DFT results

| Formula | Case | Method | Remark | Shift in nitrogen 1s binding energy from that of nitrogen bonded to 2 C and Si in tris(dimethylamino)silane vapour [eV] | Initial-state N 1s binding-energy shift vs. N bound to 2 C and Si in gas-phase tris(dimethylamino)silane (TDMAS) [eV] | Final-state (screening) part of the N 1s shift (relative to N bonded to 2 C and Si in gaseous SiH(NMe2)3) [eV] |
|---|---|---|---|---|---|---|
| dried amorphous SiO2, with strained, exposed Si and 1.4 free OH per nm² | N atom (in C2H6N; bonded to 2 C, and to Si of the surface) of reacted SiH(NMe2)3 (split into C4H13N2Si (on O) and C2H6N (on Si)), coverage 0.69 per nm² | r2SCAN ΔSCF on r2SCAN+rVV10 geometries | not checked against measurements; one small patch, and a learned potential made the glass; the surface is metastable, as it has a lower form; other products may be lower | 0.73 | 1.31 | -0.58 |